Calculated properties

SiH/MoSi2N4 vdW heterojunction by HSE06 with r2SCAN's spin-orbit shift => calculated Eg(bottom layer) 2.40 eV, calculated Eg(top layer) 2.91 eV
ZrTe(10-11) [P-6m2] deposited on GeTe(11-20) [R3m] by r2SCAN+rVV10 => minimum interfacial distance 2.67 angstrom, interface dipole potential -1.23 eV
C2/c NdB3O6(10-1) on F-43m GaAs(100) by r2SCAN+rVV10 => interfacial work of separation 0.471 J m-2, minimum interfacial distance 2.09 angstrom, interface dipole potential -0.851 eV
P6/mmm CoSn(10-10) on Fm-3m MgO(100) by r2SCAN+rVV10 with HSE06 band edges (remark: this method failed a lab check: a barrier's change between two metals on one substrate) => electron Schottky barrier 3.44 eV, hole Schottky barrier 3.25 eV
TiN(100) [Fm-3m] deposited on SrMg2N2(0001) [P-3m1] by r2SCAN+rVV10 => minimum interfacial distance 1.99 angstrom, interface dipole potential 0.959 eV
CoSi/In2AsP(110) metal-semiconductor junction by r²SCAN => γ_int 1.67 J m-2
SiS2(010) [Ibam]/PbS(100) [Fm-3m] heterointerface by r2SCAN+rVV10 with HSE06 band edges => valence-band offset (film minus the substrate) -2.57 eV, conduction-band offset (film minus the substrate) 0.867 eV
Mo0.5W0.5S2/BiTeI vdW heterojunction by HSE06 with r2SCAN's spin-orbit shift => calculated Eg(bottom layer) 1.17 eV, calculated Eg(top layer) 2.05 eV
Fe3C(010) [Pnma]/BaMg2As2(0001) [P-3m1] contact by r2SCAN+rVV10 with HSE06 band edges (remark: this method failed a lab check: a barrier's change between two metals on one substrate) => electron Schottky barrier 0.440 eV, hole Schottky barrier 1.13 eV
CdZnTe2(100) [P-4m2] [zincblende (110)] deposited on La2Zr2O7(110) [Fd-3m] by r2SCAN+rVV10 => interfacial work of separation 0.441 J m-2, minimum interfacial distance 1.93 angstrom, interface dipole potential 1.19 eV
Pm-3m ZrRu(100) on I-42m Zr3GeO8(001) by r2SCAN+rVV10 (remark: this method failed a lab check: work of separation) => interfacial work of separation 2.43 J m-2
LaOBr(001) [P4/nmm] deposited on InGaP2(100) [P-4m2] [zincblende (110)] by r2SCAN+rVV10 => interfacial work of separation 0.193 J m-2, minimum interfacial distance 3.41 angstrom, interface dipole potential -0.271 eV
Pd(001) on a Mo2C(110) substrate by r2SCAN+rVV10 => interfacial work of separation 4.20 J m-2, metal–substrate work of adhesion Wa (not exceeding 2σ_metal) 4.20 J m-2, contact angle (CA) 0 degrees, vertical distance across the interface 1.46 angstrom
NbP(001) [I41md] deposited on ZrSiO4(110) [I41/amd], fit 2 by r2SCAN+rVV10 => minimum interfacial distance 2.09 angstrom, interface dipole potential -0.0508 eV
Pd(111) [Fm-3m] deposited on Al(111) [Fm-3m] by r2SCAN+rVV10 => interfacial work of separation 5.27 J m-2, minimum interfacial distance 2.50 angstrom, work function difference (film minus the substrate) 1.15 eV
InS(101) [Pnnm] deposited on PtS2(0001) [P-3m1] by r2SCAN+rVV10 => interfacial work of separation 0.447 J m-2, minimum interfacial distance 2.94 angstrom, interface dipole potential -0.0527 eV